DFT results

We ran r²SCAN + harmonic transition-state theory on a near-interface Si dangling bond with three O back-bonds at SiO2/Si-strained Si0.5Ge0.5(001) (3.6 Å into the amorphous SiO2 from interface 2, total charge 0, reaction: Si-H + NH3 → Si-NH2 + H2) (remark: one path at one site in one model; the reactants have a lower arrangement; only H's modes are counted; no tunnelling; not checked against measurements) and found that its hydrogen/deuterium rate ratio of the forward reaction at 125 °C is 4.9 and its hydrogen/deuterium rate ratio of the forward reaction at 400 °C is 2.7.

We ran r²SCAN + harmonic transition-state theory on a regular Si-Si bond near the SiO2/Si0.75Ge0.25(001) interface with Si0.75Ge0.25 strained to Si (1.5 Å into the Si0.75Ge0.25 from interface 1, total charge 0, reaction: Si-Si + H2O → Si-OH + H-Si) (remark: one path at one site in one model; a route with other bond changes is lower; HSE06 and r2SCAN have different tops; only H's modes are counted; no tunnelling; not checked against measurements) and found that its hydrogen/deuterium rate ratio of the forward reaction at 125 °C is 4.7, its hydrogen/deuterium rate ratio of the forward reaction at 400 °C is 2.7, its reverse H/D kinetic isotope effect at 125 °C is 2.0 and its reverse H/D kinetic isotope effect at 400 °C is 1.7.

We ran r²SCAN+rVV10 + harmonic transition-state theory on an O dangling bond backed by a single Hf near the interface of amorphous HfO2 deposited on monolayer WS2 (1.4 Å into the amorphous HfO2 from interface 1, total charge 0, reaction: O-H → bare O + H on a nearby anion) (remark: one path at one site in one model; only H's modes are counted, with one too many at the saddle; no tunnelling; not checked against measurements) and found that its hydrogen/deuterium rate ratio of the forward reaction at 125 °C is 1.8 and its hydrogen/deuterium rate ratio of the forward reaction at 400 °C is 1.4.

We ran r²SCAN + harmonic transition-state theory on an As dangling bond (back-bonded to two Ga and one Al) near the Al2O3/As-terminated GaAs(001) interface (1.0 Å into the GaAs from interface 2, the lower As-terminated (001) face of GaAs against Al2O3, total charge 0, reaction: As-H → bare As + H on a nearby anion) (remark: one path at one site in one model; only H's modes are counted; no tunnelling; not checked against measurements) and found that its hydrogen/deuterium rate ratio of the forward reaction at 125 °C is 1.9, its hydrogen/deuterium rate ratio of the forward reaction at 400 °C is 1.7, its reverse H/D kinetic isotope effect at 125 °C is 4.4 and its reverse H/D kinetic isotope effect at 400 °C is 2.5.

When an As dangling bond (backed by one Al, one Ga and one In) near the interface of Al2O3 on As-terminated In0.5Ga0.5As(001) (1.0 Å into the In0.5Ga0.5As from interface 2, the lower As-terminated (001) face of In0.5Ga0.5As against Al2O3, total charge -1, reaction: As-H → bare As + H in a nearby bond) is calculated with r²SCAN + harmonic transition-state theory (remark: one path at one site in one model; the bonds that change differ from those named; only H's modes are counted, with one too many at the saddle; no tunnelling; not checked against measurements), the hydrogen/deuterium rate ratio of the forward reaction at 125 °C is 1.6, the hydrogen/deuterium rate ratio of the forward reaction at 400 °C is 1.3, the reverse H/D kinetic isotope effect at 125 °C is 1.6 and the reverse H/D kinetic isotope effect at 400 °C is 1.3.

When a silicon dangling bond back-bonded to three silicon atoms near the interface of HfO2 with Si(001) (0.7 Å into the Si from interface 2, the lower (001) face of Si against HfO2, total charge 0, reaction: Si-Cl + H2O → Si-OH + HCl) is calculated with r²SCAN + harmonic transition-state theory (remark: one path at one site in one model; an end point may not be fully relaxed; more than one step, with one saddle converged; only H's modes are counted, with one too many at the saddle; no tunnelling; not checked against measurements), the hydrogen/deuterium rate ratio of the forward reaction at 125 °C is 1.4 and the hydrogen/deuterium rate ratio of the forward reaction at 400 °C is 1.2.

We ran r²SCAN + harmonic transition-state theory on a threefold-coordinated N with a dangling bond (bonded to three Ga) near SiO2/Al0.25Ga0.75N interfaces on polar Al0.25Ga0.75N faces (1.0 Å into the Al0.25Ga0.75N from interface 2, the N face, (000-1), of Al0.25Ga0.75N against SiO2, total charge 0, reaction: N-H + H′2 → N-H′ + HH′) (remark: one path at one site in one model; only H's modes are counted; no tunnelling; not checked against measurements) and found that its hydrogen/deuterium rate ratio of the forward reaction at 125 °C is 1.9, its hydrogen/deuterium rate ratio of the forward reaction at 400 °C is 2.1, its reverse H/D kinetic isotope effect at 125 °C is 1.9 and its reverse H/D kinetic isotope effect at 400 °C is 2.1.

We ran r²SCAN + harmonic transition-state theory on a germanium dangling bond back-bonded to three germanium atoms near the interface of Al2O3 with Ge(001) (0.6 Å into the Ge from interface 2, the lower (001) face of Ge against Al2O3, total charge 0, reaction: among the atoms of Ge• + HCl, a step that breaks O-Al, Al-Cl, O-H and Al-Cl and forms Ge-Cl, Ge-H and Al-O) (remark: one path at one site in one model; a more direct path may be much lower; more than one step, with one saddle converged; only H's modes are counted; no tunnelling; not checked against measurements) and found that its hydrogen/deuterium rate ratio of the forward reaction at 125 °C is 5.0, its hydrogen/deuterium rate ratio of the forward reaction at 400 °C is 2.7, its reverse H/D kinetic isotope effect at 125 °C is 2.3 and its reverse H/D kinetic isotope effect at 400 °C is 1.8.

We ran r²SCAN + harmonic transition-state theory on vacant O site near the boundary between Al2SiO5 and GaN(0001) (1.1 Å into the amorphous Al2SiO5 from interface 2, the N face, (000-1), of GaN against Al2SiO5, total charge +1, reaction: H in the O vacancy → the vacancy + H on a nearby anion) (remark: one path at one site in one model; may include a change elsewhere in the stack; only H's modes are counted; no tunnelling; not checked against measurements) and found that its hydrogen/deuterium rate ratio of the forward reaction at 125 °C is 1.7, its hydrogen/deuterium rate ratio of the forward reaction at 400 °C is 1.5, its reverse H/D kinetic isotope effect at 125 °C is 4.1 and its reverse H/D kinetic isotope effect at 400 °C is 2.4.